Simulation summary

## LiBa₂InTe₃ (P6₃mc)
r²SCAN+rVV10 results
formation energy per atom: -1.45 eV/atom